With DD-PBE0 on HSE06 geometries, we obtain for N on Si's site in diamond cubic Si (space group Fd-3m) (charge 0, spin 1/2, about C3v symmetry, nucleus: Si with 4 Si at 2.35 to 2.36 Å, 5.83 Å from the atom with the most spin, mean of 3 alike) a spin density integrated over the atom's Voronoi cell of 0.018 electrons.

With HSE, we obtain for interstitial Ni in zinc-blende BP (space group F-43m) a nearest-neighbor Ni-B distance (charge state +1) of 2.04 Å.